Relaxed structures from a DFT study of the aqueous cleavage of the Si-O bond of Si(NH2)3-OSiH3 (a cluster model of silicon oxynitride) by H2F3⁻; 3 further explicit waters

They can include metastable forms and fragments. Learned potentials proposed many of the starting structures.

The reactants' complex (3 F, 17 H, 3 N, 4 O and 2 Si atoms, charge -1, singlet), relaxed in B3LYP-D4 in a continuum of water:
29
pbc="F F F"
N -1.347 1.519 0.248
Si 0.062 1.207 1.105
N 1.076 0.313 -0.123
N 0.777 2.625 1.669
O 0.002 0.147 2.335
Si 0.589 -0.88 3.475
F -0.168 -1.933 -0.828
F -0.107 0.61 -3.845
F 1.238 1.832 -2.454
O -1.714 -2.501 1.219
O -1.969 -0.378 -2.067
O 0.977 -1.882 -3.256
H -2.061 2.153 0.599
H -1.684 0.915 -0.508
H 0.62 -0.602 -0.409
H 2.009 0.079 0.235
H 0.835 3.466 1.101
H 1.436 2.633 2.443
H 1.458 -0.13 4.414
H -0.552 -1.464 4.215
H 1.378 -1.953 2.826
H 0.589 1.261 -3.139
H 1.213 0.875 -0.99
H -1.118 -2.287 0.454
H -1.988 -1.637 1.558
H -1.369 -1.01 -1.606
H -1.391 0.023 -2.75
H 0.627 -1.02 -3.562
H 0.584 -1.98 -2.357

The products' complex (3 F, 17 H, 3 N, 4 O and 2 Si atoms, charge -1, singlet), relaxed in B3LYP-D4 in a continuum of water:
29
pbc="F F F"
N -1.455 0.304 0.28
Si 0.063 1.506 0.128
N 1.112 0.102 0.737
N -0.234 1.692 -1.535
O 1.233 -1.538 -1.614
Si 1.847 -0.799 -2.951
F 1.452 2.492 0.061
F -0.345 -1.197 2.566
F -1.186 -1.909 -1.347
O -1.226 0.949 3.796
O -1.08 -3.206 0.999
O -0.607 2.387 1.385
H 1.282 -0.566 -0.045
H -1.502 -0.124 1.214
H 2.029 0.418 1.066
H 0.648 -0.446 1.511
H 0.362 2.261 -2.127
H -0.984 1.239 -2.048
H 0.769 -0.381 -3.882
H 2.753 -1.733 -3.671
H 2.644 0.386 -2.547
H -1.423 -0.492 -0.397
H -2.338 0.801 0.13
H -1.09 1.566 3.05
H -0.905 0.088 3.418
H -0.809 -2.477 1.611
H -1.139 -2.769 0.116
H 0.219 -1.718 -1.55
H -0.088 3.162 1.645

An intermediate (3 F, 17 H, 3 N, 4 O and 2 Si atoms, charge -1, singlet), relaxed in B3LYP-D4 in a continuum of water:
29
pbc="F F F"
N -1.571 0.101 -0.686
Si -0.401 -0.142 0.841
N 1.056 0.784 -0.033
N 0.802 -0.451 2.365
O 0.21 -1.61 0.094
Si -0.189 -3.18 0.345
F -1.619 -1.031 1.635
F 0.069 1.213 -2.616
F 0.592 3.318 0.911
O 0.863 -1.318 -2.714
O -0.317 3.649 -1.547
O -0.971 1.304 1.555
H 1.942 0.277 0.036
H -1.959 -0.786 -1.02
H 1.18 1.74 0.355
H 0.87 0.923 -1.044
H 0.3 -0.929 3.12
H 1.618 -1.031 2.144
H -1.587 -3.48 -0.062
H 0.72 -4.006 -0.489
H -0.013 -3.58 1.766
H -1.095 0.544 -1.499
H -2.362 0.698 -0.435
H 0.713 -1.493 -1.764
H 0.584 -0.373 -2.807
H -0.176 2.769 -1.969
H 0.026 3.545 -0.62
H -0.437 2.118 1.374
H 1.152 0.425 2.764

An intermediate (3 F, 17 H, 3 N, 4 O and 2 Si atoms, charge -1, singlet), relaxed in B3LYP-D4 in a continuum of water:
29
pbc="F F F"
N -1.844 0.68 -1.445
Si -1.119 -0.372 -0.262
N -0.003 1.144 0.344
N 0.337 -1.285 -0.547
O -1.742 -0.424 1.294
Si -2.73 -1.47 2.081
F -2.088 -1.702 -0.776
F 3.609 0.663 0.366
F 2.222 0.505 2.176
O 1.265 -2.065 2.048
O 0.233 0.901 -3.434
O 2.23 1.788 -1.625
H -1.909 1.68 -1.265
H -2.704 0.357 -1.885
H 0.63 0.879 1.113
H 0.6 1.53 -0.397
H 0.251 -2.099 -1.152
H 1.203 -0.794 -0.761
H -2.213 -2.861 2.038
H -4.106 -1.453 1.523
H -2.794 -1.034 3.499
H 2.791 1.378 -0.922
H -0.579 1.913 0.697
H 0.884 -1.918 1.146
H 1.652 -1.186 2.244
H -0.523 0.79 -2.806
H 0.973 1.173 -2.854
H 2.936 0.583 1.266
H 2.54 2.702 -1.704

An intermediate (3 F, 17 H, 3 N, 4 O and 2 Si atoms, charge -1, singlet), relaxed in B3LYP-D4 in a continuum of water:
29
pbc="F F F"
N -1.239 0.471 0.082
Si -0.169 -0.746 0.96
N 1.343 0.216 0.188
N 0.385 -0.374 2.54
O 0.252 -2.055 0.038
Si -0.423 -3.512 -0.332
F -1.578 -1.499 1.564
F -1.099 0.276 -2.552
F 0.2 2.8 0.284
O 1.351 -0.497 -2.685
O -0.222 2.818 -2.35
O -0.253 2.543 2.866
H 2.235 -0.054 0.612
H -2.211 0.439 0.401
H 1.237 1.242 0.288
H 1.433 0.015 -0.825
H -0.053 -0.834 3.335
H 1.36 -0.159 2.733
H -1.756 -3.335 -0.956
H 0.482 -4.178 -1.298
H -0.555 -4.364 0.875
H -1.243 0.319 -0.973
H -0.882 1.446 0.205
H 1.814 0.143 -3.245
H 0.391 -0.211 -2.703
H -0.562 1.9 -2.481
H -0.043 2.868 -1.379
H -0.081 2.749 1.911
H -0.115 1.573 2.898

An intermediate (3 F, 17 H, 3 N, 4 O and 2 Si atoms, charge -1, singlet), relaxed in B3LYP-D4 in a continuum of water:
29
pbc="F F F"
N -1.8 0.682 -0.495
Si -0.429 0.301 0.862
N 0.939 0.974 -0.101
N 0.782 -0.251 2.33
O -0.214 -1.303 0.146
Si -0.916 -2.729 0.535
F -1.729 -0.351 1.836
F -0.896 0.823 -3.205
F 0.389 2.739 -3.386
O 0.462 -1.398 -2.57
O 3.458 0.8 0.93
O -0.663 1.853 1.626
H 2.522 0.869 0.544
H -1.439 0.702 -1.465
H 0.833 1.973 -0.278
H 1.063 0.528 -1.009
H 0.282 -0.726 3.085
H 1.517 -0.887 2.009
H -2.38 -2.743 0.271
H -0.296 -3.775 -0.32
H -0.688 -3.108 1.954
H -2.23 1.594 -0.323
H -2.559 -0.004 -0.472
H -0.017 -0.594 -2.88
H 0.279 -1.405 -1.605
H 1.248 0.56 2.743
H 4.034 1.173 0.247
H -0.19 1.871 -3.301
H -1.361 1.831 2.293

An intermediate (3 F, 17 H, 3 N, 4 O and 2 Si atoms, charge -1, singlet), relaxed in B3LYP-D4 in a continuum of water:
29
pbc="F F F"
N -2.203 0.41 -0.955
Si -0.679 1.224 -0.381
N -0.845 0.157 1.27
N 0.333 -0.176 -1.303
O 0.884 1.745 0.255
Si 1.333 3.174 0.904
F -0.496 2.179 -1.783
F 0.463 -2.241 0.605
F -1.486 2.486 0.449
O 1.659 -4.127 -0.744
O 2.465 -0.475 1.233
O -2.09 -2.363 -0.535
H 1.187 -3.417 -0.231
H -3.033 0.752 -0.468
H -0.401 0.632 2.058
H -0.409 -0.779 1.196
H 0.464 -1.03 -0.733
H 1.262 0.161 -1.561
H 2.813 3.159 1.047
H 0.963 4.336 0.053
H 0.753 3.391 2.257
H -2.381 0.579 -1.947
H -1.824 0.008 1.524
H -0.133 -0.464 -2.166
H 0.955 -4.609 -1.201
H 1.823 -1.201 1.066
H 2 0.324 0.909
H -2.167 -1.375 -0.705
H -1.211 -2.46 -0.114
